DFT results

According to DFT (PBEsol), TiVGe₄ (F222) ((001) plane strained biaxially by -1.6%) has an atomic volume of 14.5 Å^3/atom.
At the MACE-MPA-0 (machine-learned potential) level, zinc metastannate (ZnSnO₃) (Cm) shows a lowest zone-center optical phonon frequency (negative if imaginary) of 66.29 cm⁻¹.